Compound  Case  Functional  Remark  ETS(covered) − ETS(clean), both relative to the gas phase [eV]
the reaction Rh(EtCp)(chd)* → Rh(EtCp)* + chd* on Rh(211) precovered with 7.9 O per nm²  1.78 nm² cell, chd: 1,3-cyclohexadiene  optB88-vdW//rev-vdW-DF2  the same calculation in rev-vdW-DF2 missed its lab check on clean surfaces' barriers; the layer rearranges into a higher form than its reference, and a lower one may exist; it binds differently on the clean surface  2.06
reaction MoCp2Cl2* → Mo(cyclo[CCHCHCHCH])CpCl2* + H* on Mo(110) precovered with 11.4 O per nm²  1.75 nm² of surface per periodic cell  rev-vdW-DF2  this method missed its lab check on clean surfaces' barriers; the layer has a lower arrangement that the search missed; the layer rearranges into a higher form than its reference, and a lower one may exist; it binds differently on the clean surface  1.17
reaction CH₃OH* → CH₃* + OH* on Ru(10-15) precovered with 1.8 acac per nm²  1.69 nm² cell, acac: acetylacetonate  optB88-vdW//rev-vdW-DF2  the same calculation in rev-vdW-DF2 missed its lab check on clean surfaces' barriers; the barrier may be too high, as the path starts above the reactants' lowest state; the clean surface was searched harder than the layer; the clean surface's cell may differ in width  0.26